Calculated properties

PBEsol run on ZnCd5Se3STe2 [Cm] finished: hole eff. mass (directional harmonic avg.) = 0.165 m₀, Hill shear modulus = 16.13 GPa, E_Hill = 43.74 GPa, Γ-point frequency of the computational cell's topmost phonon branch = 261.1 cm-1, alloy formation enthalpy from the Cm parent compounds Cd5ZnSe4Te2 and Cd5ZnS4Te2 = 1.214 meV atom⁻¹, νH = 0.355
N12 run on Sc2Sr3O5Se [P4/mmm] (remark: doubtful) finished: hole eff. mass (directional harmonic avg.) = 0.978 m₀
LDA run on potassium silver yttrium chloride (KAg2YCl6) [R-3] (remark: doubtful) finished: hole eff. mass (directional harmonic avg.) = 3.426 m₀
LDA (VWN) run on Na2YScS4 [P-3m1] (remark: doubtful) finished: hole eff. mass (directional harmonic avg.) = 0.710 m₀
PBEsol+D3 run on lead mercury zinc telluride (Pb4HgZnTe6) [P3m1] finished: hole eff. mass (directional harmonic avg.) = 0.482 m₀
AM05 run on sodium rubidium bismuth sulfide (NaRbBi2S4) [C2] finished: hole eff. mass (directional harmonic avg.) = 1.742 m₀
r²SCAN+D3(BJ) run on indium aluminum antimonide (InAl4Sb5) [I-4m2] finished: hole eff. mass (directional harmonic avg.) = 0.191 m₀
r²SCAN run on silver magnesium rhodium hydride (AgMgRhH6) [F-43m] finished: hole eff. mass (directional harmonic avg.) = 0.877 m₀
EV93 run on magnesium zinc molybdenum nitride (MgZnMo2N4) [P-3m1] finished: hole eff. mass (directional harmonic avg.) = 0.687 m₀
GFN1-xTB (tight binding) run on InB3N4 [P-43m] finished: hole eff. mass (directional harmonic avg.) = 1.077 m₀, Hill shear modulus = 123.6 GPa, E_Hill = 318.2 GPa, elastic tensor component C11 = 382.2 GPa, elastic tensor component C12 = 182.7 GPa
PBEsol run on potassium lithium arsenide (KLi2As) [R-3m] finished: hole eff. mass (directional harmonic avg.) = 0.306 m₀, Hill shear modulus = 15.87 GPa, E_Hill = 38.05 GPa, elastic tensor component C11 = 77.32 GPa, elastic tensor component C12 = 11.06 GPa
PBEsol run on cesium rubidium technetium oxide (CsRb2TcO4) [I-4] (remark: doubtful) finished: hole eff. mass (directional harmonic avg.) = 4.915 m₀
r²SCAN run on CdHg2ZnS4 [P3m1] finished: hole eff. mass (directional harmonic avg.) = 0.243 m₀
r²SCAN+D3(BJ)-ATM run on Cs2RbIrH6 [Fm-3m] (remark: doubtful) finished: hole eff. mass (directional harmonic avg.) = 8.021 m₀
r²SCAN run on rubidium cesium zinc oxide (RbCsZnO2) [I4mm] (remark: doubtful) finished: hole eff. mass (directional harmonic avg.) = 2.010 m₀
SCAN run on cesium rubidium sulfide (Cs3Rb5S4) [Pm] (remark: doubtful) finished: hole eff. mass (directional harmonic avg.) = 2.161 m₀
LDA run on molybdenum tungsten sulfide (MoW3S12) [P4] finished: hole eff. mass (directional harmonic avg.) = 1.095 m₀
PBEsol run on Ba4CaSe5 [I4/mmm] finished: hole eff. mass (directional harmonic avg.) = 0.473 m₀, Hill shear modulus = 23.69 GPa, E_Hill = 59.69 GPa, elastic tensor component C11 = 70.98 GPa, elastic tensor component C12 = 38.73 GPa
PBEsol run on K4H3Br [Pmmm] (remark: doubtful) finished: hole eff. mass (directional harmonic avg.) = 1.924 m₀
r²SCAN+SOC run on Cs4ZnSb2 [R-3m] finished: hole eff. mass (directional harmonic avg.) = 1.543 m₀
r²SCAN+rVV10 run on calcium magnesium phosphide (CaMg2P2) [P-3m1] finished: hole eff. mass (directional harmonic avg.) = 0.368 m₀
r²SCAN run on SrBaRbO6Br [R3m] (remark: doubtful) finished: hole eff. mass (directional harmonic avg.) = 2.746 m₀
PBEsol run on Al2CS [P-4m2] finished: hole eff. mass (directional harmonic avg.) = 0.451 m₀, Hill shear modulus = 66.89 GPa, E_Hill = 168.8 GPa, elastic tensor component C11 = 246.1 GPa, elastic tensor component C12 = 25.81 GPa
r²SCAN+D4 run on Zn2Cd2S3Se [Pm] finished: hole eff. mass (directional harmonic avg.) = 0.409 m₀
HLE16 run on SnGe3O6 [R3] finished: hole eff. mass (directional harmonic avg.) = 1.139 m₀
LMBJ run on CdZn3O4 [R-3m] (remark: doubtful) finished: hole eff. mass (directional harmonic avg.) = 1.084 m₀
AM05 run on beryllium zinc telluride (BeZnTe2) [Pmn2_1] finished: hole eff. mass (directional harmonic avg.) = 0.288 m₀
r²SCAN run on cesium rubidium iodide (CsRb2I3) [P-3m1] finished: hole eff. mass (directional harmonic avg.) = 1.271 m₀
TASK run on Al3In2As2Sb3 [R3m] finished: hole eff. mass (directional harmonic avg.) = 0.200 m₀
SCAN run on scandium indium aluminum nitride (ScIn2AlN4) [Amm2] (remark: doubtful) finished: hole eff. mass (directional harmonic avg.) = 1.152 m₀
PBEsol run on magnesium cadmium selenide (MgCd4Se5) [R3m] finished: hole eff. mass (directional harmonic avg.) = 0.214 m₀, Hill shear modulus = 15.30 GPa, E_Hill = 41.73 GPa, elastic tensor component C11 = 76.58 GPa, elastic tensor component C12 = 40.94 GPa
r²SCAN+D4 run on barium magnesium fluoride (Ba2MgF6) [P-3m1] finished: hole eff. mass (directional harmonic avg.) = 1.734 m₀